r2SCAN on HSE06 geometries gives the Vac_O–Ta_Zr pair in monoclinic ZrO2 (charge 0, spin 1/2, on the O site with 4 Zr at a mean 2.21 Å, about C1 symmetry, nucleus: O with 4 Zr at 2.11 to 2.34 Å, 3.89 Å from the atom with the most spin) an oxygen-17 quadrupole coupling constant (QCC) of -1.29 MHz and a net spin within the atom's Voronoi cell of 0.023 electrons.
r2SCAN on HSE06 geometries predicts that the Ti_Hf–C_O pair in m-HfO2 (charge +1, spin 1/2, on the O site with 3 Hf at a mean 2.08 Å, about C1 symmetry, nucleus: O with 1 C at 1.39 Å, 1 Ti at 2.06 Å and 2 Hf at 2.34 to 2.56 Å, 1.39 Å from the atom with the most spin) (remark: this charge is never the stable one) has an oxygen-17 quadrupole coupling constant (QCC) of -6.98 MHz and a net spin within the atom's Voronoi cell of 0.105 electrons.
r2SCAN on HSE06 geometries gives Al on La's site next to N on O's site in hexagonal La2O3 (P-3m1) (charge +2, spin 1/2, on the O site with 4 La at a mean 2.39 Å, about C1 symmetry, nucleus: O with 1 N at 1.37 Å and 5 La at 2.70 to 3.11 Å, 1.37 Å from the atom with the most spin) an oxygen-17 quadrupole coupling constant (QCC) of -11.0 MHz and a net spin within the atom's Voronoi cell of 0.248 electrons.
r2SCAN on HSE06 geometries predicts that Ir_Al in alpha-Al2O3 (charge +3, spin 3/2, about C3 symmetry, nucleus: O with 4 Al at 1.78 to 1.99 Å, 3.79 Å from the atom with the most spin, mean of 3 alike) has an oxygen-17 quadrupole coupling constant (QCC) of 2.10 MHz and a net spin within the atom's Voronoi cell of 0.011 electrons.
HSE predicts that the Vac_O–Vac_O pair in ZrSiO4 (I41/amd) (charge +1, spin 1/2, about C2v symmetry, nucleus: O with 1 Si at 1.65 Å and 2 Zr at 2.12 to 2.25 Å, 3.85 Å from the atom with the most spin, mean of 2 alike) (remark: the sign means little, as η is near 1) has an oxygen-17 quadrupole coupling constant (QCC) of 3.29 MHz and an EFG asymmetry parameter η of 0.97.
DD-PBE0 on HSE06 geometries gives the N_O–Ca_Y pair in C-type Y2O3 (charge +1, spin 1/2, on the Y site with 6 O at a mean 2.28 Å, about C1 symmetry, nucleus: O with 4 Y at 2.22 to 2.35 Å, 3.01 Å from the atom with the most spin) (remark: the sign means little, as η is near 1) an oxygen-17 quadrupole coupling constant (QCC) of -0.55 MHz.
r2SCAN on HSE06 geometries predicts that the N_O–B_Si pair in HfSiO4 (I41/amd) (charge -1, spin 1/2, about Cs symmetry, nucleus: O with 1 Si at 1.62 Å and 2 Hf at 2.11 to 2.25 Å, 2.86 Å from the atom with the most spin, mean of 2 alike) (remark: the sign means little, as η is near 1) has an oxygen-17 quadrupole coupling constant (QCC) of -2.76 MHz.
r2SCAN on HSE06 geometries gives F on O's site next to Mg on Ti's site in tetragonal SrTiO3 (I4/mcm) (charge 0, spin 1/2, on the O site with 4 Sr and 2 Ti at a mean 2.49 Å, about C1 symmetry, nucleus: O with 2 Ti at 1.92 to 2.07 Å and 2 Sr at 2.62 to 2.72 Å, 2.57 Å from the atom with the most spin) (remark: this charge is never the stable one; some of the distortion may be the host's own) an oxygen-17 quadrupole coupling constant (QCC) of -2.61 MHz and a net spin within the atom's Voronoi cell of 0.157 electrons.
PBEsol on HSE06 geometries gives the Cu_i–Sn_Si pair in quartz (SiO2) (P3221) (charge +2, spin 1/2, about C1 symmetry, nucleus: O with 2 Si at 1.65 to 1.67 Å and 1 Cu at 2.22 Å, 2.22 Å from the atom with the most spin) (remark: the sign means little, as η is near 1) an oxygen-17 quadrupole coupling constant (QCC) of -4.21 MHz.
r2SCAN on HSE06 geometries gives Zr on Mg's site in MgO (Fm-3m) (charge +1, spin 1/2, about D4h symmetry, nucleus: O with 6 Mg at 2.07 to 2.11 Å, 4.71 Å from the atom with the most spin, mean of 8 alike) an oxygen-17 quadrupole coupling constant (QCC) of 0.16 MHz and a net spin within the atom's Voronoi cell of 0.001 electrons.
DD-PBE0 on HSE06 geometries gives Cr on Hf's site in HfZrO4 (Pc) (polar orthorhombic phase, Hf and Zr in alternate (001) planes, charge -1, spin 3/2, about C1 symmetry, nucleus: O with 1 Cr at 2.00 Å, 1 Hf at 2.03 Å and 1 Zr at 2.15 Å, 2.0 Å from the atom with the most spin) (remark: the sign means little, as η is near 1) an oxygen-17 quadrupole coupling constant (QCC) of 2.41 MHz.
r2SCAN on HSE06 geometries predicts that the Vac_O–Na_Zn pair in wurtzite ZnO (P63mc) (charge 0, spin 1/2, about Cs symmetry, nucleus: O with 4 Zn at 1.94 to 1.99 Å, 1.94 Å from the atom with the most spin, mean of 2 alike) (remark: this charge is never the stable one) has an oxygen-17 quadrupole coupling constant (QCC) of -0.83 MHz and a net spin within the atom's Voronoi cell of 0.028 electrons.
DD-PBE0 on HSE06 geometries predicts that vanadium substituting for Ti in rutile (TiO2) (charge 0, spin 1/2, about C2v symmetry, nucleus: O with 3 Ti at 1.93 to 2.00 Å, 5.45 Å from the atom with the most spin, mean of 4 alike) (remark: its structure isn't quite that of the measured centre; the sign means little, as η is near 1) has an oxygen-17 quadrupole coupling constant (QCC) of 1.39 MHz.
r2SCAN on HSE06 geometries gives Cu_Ge in rutile GeO2 (charge 0, spin 3/2, about Cs symmetry, nucleus: O with 3 Ge at 1.87 to 1.93 Å, 4.44 Å from the atom with the most spin, mean of 2 alike) an oxygen-17 quadrupole coupling constant (QCC) of 7.26 MHz and a net spin within the atom's Voronoi cell of 0.036 electrons.